Computed values

crystal	case	functional	remark	result
InGaZnO₄ (amorphous, low density, 4.75 g/cm³)	O atom (bonded to 1 In, 1 Ga and 2 Zn at 1.83 to 2.42 Å), quenched sample no. 7, free of defects	LAK on r2SCAN geometries	such values missed their lab check; a learned potential made the glass	quadrupole coupling C_Q of ¹⁷O -3.04 MHz
β-Si₃N₄	(B(Si) + C(Si)) complex, lowest-energy structure taken separately for each charge	HSE06	the supercell may bias an open shell's anisotropy; its two charges lie on unlike sites or axes; not checked against measurements	transition level above the valence band top at a hydrostatic volume change of -1.5% (+1/0) 0.560 eV; transition level above the valence band top at a hydrostatic volume change of +1.5% (+1/0) 0.620 eV; transition level above the valence band top at -2% biaxial strain in the (001) plane (+1/0) 0.451 eV; transition level above the valence band top at +2% biaxial strain in the (001) plane (+1/0) 0.743 eV; transition level above the valence band top at -1% strain under uniaxial stress along [100] in the most favourable orientation (+1/0) 0.534 eV; transition level above the valence band top at +1% strain under uniaxial stress along [100] in the most favourable orientation (+1/0) 0.600 eV